Simulation summary

crystal  space group  theory  bare plasma frequency ωpl [eV]  rms band velocity at the Fermi level [×10⁵ m/s]  product of resistivity and mean free path [×10⁻¹⁶ Ω m²]  ωp,min [eV]  ωp,max [eV]  ρλ product along the best axis [×10⁻¹⁶ Ω m²]
Bi2HfF11 (bismuth hafnium fluoride)  Ibam, orthorhombic  r²SCAN  1.50  2.42  56.4  0.32  1.92  33.0
Li2IrO4  C2/m  r²SCAN  0.62  1.15  164  0.16  0.94  77.1
Ba-Ag-Zn-Bi compound Ba2AgZn3Bi4  P-4m2, tetragonal  r²SCAN+rVV10  4.56  8.64  24.3  1.01  5.54  16.6
Zr2Ni3P3 (zirconium nickel phosphide)  Pnma, orthorhombic  r²SCAN  2.32  2.52  24.8  2.10  2.59  20.2